We ran DFT (PBEsol) on Pt6Fe3Sc2Zr in C2/m and found that its energy of mixing from ScFePt2 and ZrFePt2 in the P4/mmm structure is -4.747 meV/atom, its Poisson's ratio (Hill average) is 0.293, its longitudinal speed of sound in a polycrystal is 4.873 km/s, its transverse speed of sound in a polycrystal is 2.637 km/s and its elastic Debye temperature is 355.7 K.